crystal	space group	case	theory	remark	result
transition state in the aqueous cleavage of the Ge-Ge bond of GeH2(OH)-GeH3 (a cluster model of germanium) by acid hydrolysis with H3O⁺	-	3 further explicit waters, etchant at 1 mol/L, direct path with no adduct; at this point: Ge-O forms, Ge-Ge breaks and H transfer	B3LYP-D4/C-PCM	-	Ge-Ge distance (bond to the leaving group) 3.530 Å; magnitude of the imaginary frequency 83 cm-1; Ge-O distance (forming bond) 1.869 Å; angle between the forming bond and the bond to the leaving group 160 degrees
a free-standing (101) film of 6 cation layers cut from tetragonal (P42/nmc) ZrO2	-	indexed on a 3.6 × 3.6 × 5.2 Å cell, with 2 H2O taken up on each face, doped with 1 La for Zr and 1 interstitial H per 45 Å² cell, dopants in the outermost cation layer	r²SCAN on r²SCAN+rVV10 geometries	not checked against measurements; includes a lasting rearrangement of the host; sensitive to the arrangement of H	change on doping in the vacuum-level step (face near the dopants minus far face) -0.52 eV
hafnium zirconate (HfZrO₄)	Pc	vacancy–hydrogen defect pair (Va_O–Hᵢ), on the O sublattice with 2 Hf and 1 Zr neighbours, average bond length 2.11 Å, total magnetization 0 μB for q = +3 and 1 μB for q = +2	HISS	one charge is never the lowest (negative U); the pair isn't bound at some charges	mass-weighted displacement ΔQ between the charge states (+3/+2) 3.60 amu^½ Å; largest displacement of an atom between the charge states (+3/+2) 0.23 Å
hydroxylated m-HfO₂(-111) with terminal and bridging OH coverages of 2.3 and 2.3 nm⁻²	-	Cl atom (bonded to Hf of the surface; accepting an H bond from O) of reacted GeCl4 (split into Cl3Ge (on Hf and O) and Cl (on Hf)), surface concentration Γ = 0.76 nm⁻²	PBEsol ΔSCF on r²SCAN+rVV10 geometries	not checked against measurements; other products may be lower	core-level Cl 2p3/2 binding-energy shift (relative to Cl bonded to Ge in gaseous GeCl4) -3.52 eV
V_O-2H complex in a-GaZnO with Ga:Zn = 1:5	-	site-averaged value	DD-PBE0	a learned potential made the glass; not checked against measurements	transition level below conduction band (+2/0) 0.47 eV; transition level below conduction band (+2/0, after any downhill hop at each charge) 0.49 eV
hydroxyl-covered monoclinic ZrO₂(-111) with a bridging OH density of 4.5 × 10¹⁴ cm⁻²	-	surface Zr atom (bonded to 6 O, and to C of the adsorbate; 1.2 Å below the adsorbate-free surface's top heavy atom) beside the adsorbed product of the step O-Zr(NMe2)3* → O-Zr(NMe2)(NMeCH2)* + HNMe2 (earlier: Zr(NMe2)4 binds at O-H and loses NMe2 as HNMe2), surface concentration Γ = 0.75 nm⁻²	PBEsol ΔSCF on r²SCAN+rVV10 geometries	its lab check passed, but had no case like this; the product may have lower forms; less sure for a transition metal in a compound	core-level Zr 3d5/2 binding-energy shift (relative to the substrate's own line) -0.02 eV
reaction IrCl(CO)3* → Ir(CO)3* + Cl* on Si-terminated IrSi(011) (axes b < a < c) precovered with 7.6 Cl per nm²	-	1.57 nm² surface supercell	rev-vdW-DF2	this method missed its lab check on clean surfaces' barriers; a bond is so stretched that an adsorbate may be little more than its pieces; the layer rearranges into a higher form than its reference, and a lower one may exist; an adsorbed state may be short-lived; it may split as it lands; the barrier may be far too high, as the path may not begin at the reactant's lowest pose	activation barrier from the adsorbed reactant 0.85 eV
gaseous NiH(dmamp)	-	name: (1-dimethylamino-2-methyl-2-propoxo)hydridonickel	PBE0-D3(BJ)//ωB97X-D3(BJ)	not checked against measurements	vertical ionization energy 8.21 eV; adiabatic ionization energy 7.77 eV; vertical electron affinity 0.40 eV; adiabatic electron affinity 0.77 eV; anion vertical detachment energy 0.99 eV
bare Rh(111) surface	-	Cl atom (in Cl4W; bonded to W, and to Rh of the surface; one of 3 alike) of the adsorbed product of the step WCl5 → WCl4* + Cl*, surface concentration Γ = 1.01 nm⁻²	RPBE ΔSCF on r²SCAN+rVV10 geometries	its lab check passed, but had no case like this; the product may have lower forms	core-level Cl 2p3/2 binding energy (from the Fermi level, calibrated to one measured line) 198.71 eV
dysprosium(III) oxide (Dy₂O₃)	Ia-3	aluminum dopant on a dysprosium site (AlDy), 8a site, CN = 6 (O), d_avg = 2.28 Å	r²SCAN	this charge state isn't settled	Bader charge of the Al atom (defect charge +3) 2.56 e
wurtzite AlN	P63mc	interstitial Al, net spin 1 μB at charge +2 and 0 μB at charge +1	HSE06	one charge is never the lowest (negative U)	mass-weighted displacement ΔQ between the charge states (+2/+1) 4.06 amu^½ Å; largest displacement of an atom between the charge states (+2/+1) 0.53 Å
V_O containing one H in amorphous In_3Al_1Zn_2O_x	-	averaged over sites, EF = CBM, ½O₂ and ½H₂ references	DD-PBE0	a learned potential made the glass; not checked against measurements	formation energy (charge +1) 3.60 eV